Simulation summary

| compound | symmetry | system | functional | result |
|---|---|---|---|---|
| Y6BiP2Te3 | P-1, triclinic | Gd_Y (next to 1 Bi, 2 P and 3 Te), sublattice concentration 1/18 | HSE | substitution energy 0.1 eV |
| Au5Ag4In2 | Pbam, orthorhombic | - | SevenNet-l3i5 (machine-learned potential) | bulk modulus 94 GPa |